Computed values

Y<sub>3</sub>Se<sub>4</sub> (I4/mmm); r2SCAN+rVV10; Y 4d partial density of states at the Fermi level per eV per Y atom 0.49; Se 4p partial density of states at the Fermi level per eV per Se atom 0.047
Ti<sub>4</sub>NbC<sub>3</sub>N<sub>2</sub> (R-3m); r2SCAN meta-GGA; Ti 3d partial density of states at the Fermi level per eV per Ti atom 0.45; Nb 4d partial density of states at the Fermi level per eV per Nb atom 0.47; C 2p partial density of states at the Fermi level per eV per C atom 0.11; N 2p partial density of states at the Fermi level per eV per N atom 0.11